Calculated properties

Within PBEsol, Cs2Pb2O3 in R-3m is found to have an elastic constant C13 of 4.06 GPa, an elastic constant C33 of 37.68 GPa, an elastic constant C44 of 7.67 GPa, a Poisson's ratio (Hill average) of 0.234, a longitudinal speed of sound in a polycrystal of 2.530 km/s and a transverse speed of sound in a polycrystal of 1.492 km/s.
TiZrSr2N4 in P4mm, No. 99 was studied in PBEsol, where its elastic constant C13 equals 78.37 GPa, its elastic constant C33 equals 176.1 GPa, its elastic constant C44 equals 53.32 GPa and its Poisson's ratio (Hill average) equals 0.320.
Within rVV10, ZnCaAsI in R-3m, No. 166 is found to have an elastic constant C13 of 13.90 GPa, an elastic constant C33 of 43.60 GPa, an elastic constant C44 of 8.95 GPa and a Poisson's ratio (Hill average) of 0.278.
TiSi3C4 in P-4m2, No. 115 was studied in PBEsol, where its elastic constant C13 equals 138.8 GPa, its elastic constant C33 equals 343.8 GPa, its elastic constant C44 equals 74.70 GPa, its Poisson's ratio (Hill average) equals 0.300, its longitudinal speed of sound in a polycrystal equals 9.855 km/s and its transverse speed of sound in a polycrystal equals 5.264 km/s.
LaCu2Al in R-3m was studied in vdW-DF2, where its elastic constant C13 equals 50.19 GPa, its elastic constant C33 equals 85.74 GPa, its elastic constant C44 equals 22.38 GPa, its Poisson's ratio (Hill average) equals 0.322, its longitudinal speed of sound in a polycrystal equals 4.304 km/s and its transverse speed of sound in a polycrystal equals 2.204 km/s.
CdCaAsH in P63mc, No. 186 was studied in PBEsol+D3(BJ)-ATM, where its elastic constant C13 equals 32.72 GPa, its elastic constant C33 equals 82.59 GPa, its elastic constant C44 equals 41.52 GPa, its Poisson's ratio (Hill average) equals 0.230, its longitudinal speed of sound in a polycrystal equals 4.565 km/s and its transverse speed of sound in a polycrystal equals 2.704 km/s.
Li8Cr in I4/mmm, No. 139 was studied in PBEsol, where its elastic constant C13 equals 14.18 GPa, its elastic constant C33 equals 22.87 GPa, its elastic constant C44 equals 12.56 GPa, its largest spin moment on one atom equals 4.276 μB, its Poisson's ratio (Hill average) equals 0.296 and its longitudinal speed of sound in a polycrystal equals 5.116 km/s.
Within PBEsol, Ga2ScLa in P4/mmm, No. 123 is found to have an elastic constant C13 of 54.02 GPa, an elastic constant C33 of 116.7 GPa, an elastic constant C44 of 56.30 GPa, a Drude plasma energy (mean over directions) of 3.727 eV, a Drude plasma energy (in the basal plane) of 4.088 eV and a Drude plasma energy (along c) of 2.874 eV.
Mn6SiGe2 in P-62m was studied in r2SCAN, where its elastic constant C13 equals 109.4 GPa, its elastic constant C33 equals 143.6 GPa, its elastic constant C44 equals 96.91 GPa, its largest spin moment on one atom equals 3.458 μB, its Poisson's ratio (Hill average) equals 0.278 and its longitudinal speed of sound in a polycrystal equals 5.682 km/s.
AuPd2Sc in P4/mmm, No. 123 was studied in PBEsol, where its elastic constant C13 equals 132.9 GPa, its elastic constant C33 equals 247.0 GPa, its elastic constant C44 equals 89.58 GPa, its Drude plasma energy (mean over directions) equals 2.664 eV, its Drude plasma energy (in the basal plane) equals 2.643 eV and its Drude plasma energy (along c) equals 2.706 eV.
CuRh2Ta in P4/mmm, No. 123 was studied in PBEsol, where its elastic constant C13 equals 217.8 GPa, its elastic constant C33 equals 370.1 GPa, its elastic constant C44 equals 146.8 GPa, its Drude plasma energy (mean over directions) equals 3.367 eV, its Drude plasma energy (in the basal plane) equals 3.484 eV and its Drude plasma energy (along c) equals 3.122 eV.
Zr3HfI8 in R3m, No. 160 was studied in rVV10, where its elastic constant C13 equals 13.21 GPa, its elastic constant C33 equals 41.66 GPa, its elastic constant C44 equals 9.26 GPa and its Poisson's ratio (Hill average) equals 0.255.
Sn2CaN2 in R-3m, No. 166 was studied in rev-vdW-DF2, where its elastic constant C13 equals 18.18 GPa, its elastic constant C33 equals 32.99 GPa, its elastic constant C44 equals 11.24 GPa and its Poisson's ratio (Hill average) equals 0.250.
Ga2CuTa in P4/mmm, No. 123 was studied in HSE06, where its elastic constant C13 equals 102.5 GPa, its elastic constant C33 equals 271.1 GPa, its elastic constant C44 equals 85.42 GPa, its Poisson's ratio (Hill average) equals 0.264, its longitudinal speed of sound in a polycrystal equals 4.988 km/s and its transverse speed of sound in a polycrystal equals 2.825 km/s.
Pt9Mn2Hf in P-3m1, No. 164 was studied in PBEsol, where its elastic constant C13 equals 162.9 GPa, its elastic constant C33 equals 419.7 GPa, its elastic constant C44 equals 88.32 GPa, its largest spin moment on one atom equals 3.850 μB, its Poisson's ratio (Hill average) equals 0.320 and its longitudinal speed of sound in a polycrystal equals 4.520 km/s.
Within HSE06, IrLiTl2Cl6 in I4/m, No. 87 is found to have an elastic constant C13 of 22.35 GPa, an elastic constant C33 of 23.77 GPa, an elastic constant C44 of 7.64 GPa, a Poisson's ratio (Hill average) of 0.374, a longitudinal speed of sound in a polycrystal of 2.460 km/s and a transverse speed of sound in a polycrystal of 1.102 km/s.
Ca2SrSb2 in P-3m1, No. 164 was studied in PBEsol, where its elastic constant C13 equals 24.91 GPa, its elastic constant C33 equals 33.94 GPa, its elastic constant C44 equals 25.71 GPa, its Poisson's ratio (Hill average) equals 0.276, its longitudinal speed of sound in a polycrystal equals 3.771 km/s and its transverse speed of sound in a polycrystal equals 2.096 km/s.
Within PBEsol, ZnSr4S5 in I4/mmm, No. 139 is found to have an elastic constant C13 of 24.51 GPa, an elastic constant C33 of 120.8 GPa, an elastic constant C44 of 24.61 GPa, a Poisson's ratio (Hill average) of 0.250, a longitudinal speed of sound in a polycrystal of 5.032 km/s and a transverse speed of sound in a polycrystal of 2.906 km/s.
Within PBEsol, Al7P6As in R3m, No. 160 is found to have an elastic constant C13 of 45.73 GPa, an elastic constant C33 of 162.4 GPa, an elastic constant C44 of 39.44 GPa, a Poisson's ratio (Hill average) of 0.275, a Vickers hardness (empirical estimate) of 6.759 GPa and a longitudinal speed of sound in a polycrystal of 7.501 km/s.
CdPdInBa in R3m, No. 160 was studied in HSEsol, where its elastic constant C13 equals 23.23 GPa, its elastic constant C33 equals 50.09 GPa, its elastic constant C44 equals 17.02 GPa, its Poisson's ratio (Hill average) equals 0.305, its longitudinal speed of sound in a polycrystal equals 3.195 km/s and its transverse speed of sound in a polycrystal equals 1.692 km/s.
AuLaSb in P3m1, No. 156 was studied in PBEsol, where its elastic constant C13 equals 48.60 GPa, its elastic constant C33 equals 83.26 GPa, its elastic constant C44 equals 47.90 GPa, its Drude plasma energy (mean over directions) equals 3.352 eV, its Drude plasma energy (in the basal plane) equals 3.151 eV and its Drude plasma energy (along c) equals 3.721 eV.
InPtAu2 in I4/mmm, No. 139 was studied in PBEsol, where its elastic constant C13 equals 143.4 GPa, its elastic constant C33 equals 180.0 GPa, its elastic constant C44 equals 21.50 GPa, its Drude plasma energy (mean over directions) equals 7.014 eV, its Drude plasma energy (in the basal plane) equals 6.926 eV and its Drude plasma energy (along c) equals 7.187 eV.
Pd2ZrAg in P4/mmm, No. 123 was studied in PBEsol, where its elastic constant C13 equals 107.8 GPa, its elastic constant C33 equals 271.3 GPa, its elastic constant C44 equals 60.84 GPa, its Drude plasma energy (mean over directions) equals 4.456 eV, its Drude plasma energy (in the basal plane) equals 4.693 eV and its Drude plasma energy (along c) equals 3.941 eV.
Within PBEsol, MgBa4Te5 in R-3m, No. 166 is found to have an elastic constant C13 of 27.01 GPa, an elastic constant C33 of 51.75 GPa, an elastic constant C44 of 25.21 GPa, a Poisson's ratio (Hill average) of 0.300, a longitudinal speed of sound in a polycrystal of 3.256 km/s and a transverse speed of sound in a polycrystal of 1.741 km/s.
SrBaS2O6 in R-3, No. 148 was studied in HSE06, where its elastic constant C13 equals 41.13 GPa, its elastic constant C33 equals 47.33 GPa, its elastic constant C44 equals 17.64 GPa, its Poisson's ratio (Hill average) equals 0.355, its longitudinal speed of sound in a polycrystal equals 4.268 km/s and its transverse speed of sound in a polycrystal equals 2.022 km/s.
RhZnTlI6 in P312, No. 149 was studied in PBEsol, where its elastic constant C13 equals 12.92 GPa, its elastic constant C33 equals 17.93 GPa, its elastic constant C44 equals 8.97 GPa, its Poisson's ratio (Hill average) equals 0.311, its longitudinal speed of sound in a polycrystal equals 2.256 km/s and its transverse speed of sound in a polycrystal equals 1.183 km/s.
Within PBEsol, AgSrP in P-6m2, No. 187 is found to have an elastic constant C13 of 25.62 GPa, an elastic constant C33 of 94.61 GPa, an elastic constant C44 of 27.89 GPa, a Poisson's ratio (Hill average) of 0.264, a longitudinal speed of sound in a polycrystal of 4.513 km/s and a transverse speed of sound in a polycrystal of 2.558 km/s.
Within PBEsol, H4SnNI3 in R3, No. 146 is found to have an elastic constant C13 of 9.68 GPa, an elastic constant C33 of 15.69 GPa, an elastic constant C44 of 6.13 GPa, a Poisson's ratio (Hill average) of 0.345, a longitudinal speed of sound in a polycrystal of 2.348 km/s and a transverse speed of sound in a polycrystal of 1.143 km/s.
CaYSe2 in P4/mmm was studied in LDA, where its elastic constant C13 equals 18.39 GPa, its elastic constant C33 equals 189.2 GPa, its elastic constant C44 equals 30.20 GPa, its Poisson's ratio (Hill average) equals 0.249, its longitudinal speed of sound in a polycrystal equals 5.149 km/s and its transverse speed of sound in a polycrystal equals 2.978 km/s.
Sr4SbBiO in I4mm, No. 107 was studied in PBEsol, where its elastic constant C13 equals 22.07 GPa, its elastic constant C33 equals 59.34 GPa, its elastic constant C44 equals 23.22 GPa, its Poisson's ratio (Hill average) equals 0.228, its longitudinal speed of sound in a polycrystal equals 3.723 km/s and its transverse speed of sound in a polycrystal equals 2.211 km/s.
Within PBEsol, Ba3S2Te in P-3m1, No. 164 is found to have an elastic constant C13 of 30.49 GPa, an elastic constant C33 of 61.27 GPa, an elastic constant C44 of 31.85 GPa, a Poisson's ratio (Hill average) of 0.265, a longitudinal speed of sound in a polycrystal of 3.849 km/s and a transverse speed of sound in a polycrystal of 2.178 km/s.
BiInNa2I6 in R3, No. 146 was studied in PBEsol, where its elastic constant C13 equals 12.36 GPa, its elastic constant C33 equals 20.15 GPa, its elastic constant C44 equals 6.64 GPa, its Poisson's ratio (Hill average) equals 0.362, its longitudinal speed of sound in a polycrystal equals 2.070 km/s and its transverse speed of sound in a polycrystal equals 0.963 km/s.